Ga<sub>3</sub>B<sub>4</sub>P<sub>7</sub> [R3m, #160]
functional: PET-OMat-S (machine-learned potential)
elastic modulus C<sub>44</sub>: 70.27 GPa
ν<sub>H</sub>: 0.213
H<sub>V</sub> (empirical estimate): 11.85 GPa
polycrystalline longitudinal elastic wave velocity v<sub>l</sub>: 7.709 km/s
transverse elastic wave velocity in the polycrystal: 4.654 km/s
Debye temperature from elastic wave velocities: 616.3 K

BaB<sub>2</sub>SiO<sub>6</sub> [R-3, #148]
functional: r²SCAN50
computed lowest direct bandgap: 10.18 eV

Ag4Si [Cmmm], on the lattice of Pd4Si
functional: r2SCAN meta-GGA
EPC constant λ: 0.289
average distance an electron travels between collisions at 300 K: 16.16 nm

Sr2CaSnO [P4/mmm]
functional: HSE06 hybrid DFT
remark: doubtful: the cell and its end members may not have kept one structure
mixing energy relative to Ca<sub>3</sub>SnO and Sr<sub>3</sub>SnO in the Pm-3m structure: 21.77 meV per atom